Simulation summary

With ωB97M-V/SMD//B3LYP-D4 with no outer waters, we obtain for Ni(C<sub>2</sub>H<sub>4</sub>N<sub>4</sub>)(H<sub>2</sub>O)<sub>5</sub>²⁺ (aq) (octahedral, triplet, ligand bound by 1 ring N, protonated at ring N; ligand, in any protonation state: 3-amino-1,2,4-triazole) a Ni-N(ring) bond order (Wiberg) of 0.24, a Ni–O<sub>w</sub> Wiberg bond index (min) of 0.15 and a largest Ni–water Wiberg bond order of 0.16.